triclinic Cr$_2$UO$_9$ (P-1) was studied in HSE06, where its computed band gap equals 3.48 eV. Within r2SCAN, Hf2Ti5Al13 (Pmmm) is found to have a magnetic moment of 0.00 μB/atom. Within r2SCAN, rhombohedral RhIrCu$_2$ (R-3m) is found to have a magnetic moment of 0.00 μB/atom. Within r2SCAN, rock-salt lutetium monosulfide (Fm-3m) is found to have a density of 8.92 g/cm³, an energy above competing phases of -16 meV/atom, a cohesive energy of 5.71 eV/atom and a states at Fermi level of 0.41 per eV per atom. Within r2SCAN, orthorhombic K$_2$VO$_2$(PO$_4$) (P2$_1$2$_1$2) is found to have a magnetic moment of 0.00 μB/atom. Within a learned potential, which relaxed it where DFT didn't, rhombohedral In$_2$Hf$_4$N$_3$ (R-3m) is found to have a volume, as a learned potential alone relaxes it of 15.29 Å³ per atom, a formation energy, as a learned potential alone relaxes it of -1.326 eV per atom and an energy above rivals, as a learned potential alone relaxes it of 36 meV per atom. GaSe with Cd impurities at 10^18.2 cm⁻³, grown at 900 °C under conditions corresponding to 1 on a scale from anion-poor (0) to anion-rich (1) was studied in HSE06 defect and phase energies in mass action, where its supersaturation equals 0.325 eV. Within PBEsol, tetragonal NbPt$_5$Si (P4/mmm) is found to have a density of 16.96 g/cm³ and a states at Fermi level of 0.76 per eV per atom. a wurtzite (2H) BP layer 20 µm thick with a dopant density of 2 × 10^15 cm^-3 was studied in PBE bands corrected to HSE06 with PBE electron-phonon scattering, in an energy-diffusion equation, where its field at which electrons ionise 10⁴ times per cm equals 1.14 MV/cm. Within r2SCAN, tetragonal potassium bromide (P4$_2$/mmc) is found to have a formation energy of -1.80 eV/atom. As measured, KBr (Fm-3m) has a formation enthalpy of -392.17 kJ/mol, or -2.0323 eV/atom (298 K). an excess hole in strained MgO (ε = −1%, +1%) was studied in HSE with exact exchange tuned to Koopmans' condition for each design, where its self-trapping energy equals 0.312 eV, its hopping barrier equals 0.121 eV and its energy left once the hole has gone equals 0.000 eV. MoS2: monolayer MoS2 with 1 C and 1 H added, and 3 S removed, structure 7f2543 was studied in PBEsol, where its energy from the start equals -0.34 eV. Within PBE-D3(BJ), ferrierite-type SiO$_2$ at 220 K and 3 bar is found to have an energy above the quartz form of 10.3 kJ/mol per T. rhombohedral SrSnN$_2$ (R-3m) was studied in HSE06, where its computed band gap equals 2.16 eV. Within HSE06, with the vacuum from r2SCAN+rVV10, the (001) surface of tetragonal yttrium oxybromide (P4/nmm) is found to have an ionisation energy by HSE06 of 7.86 eV and an electron affinity by HSE06 of 2.22 eV. orthorhombic ThAl (Cmcm) was studied in PBE, where its magnetic moment equals 0.00 μB/atom.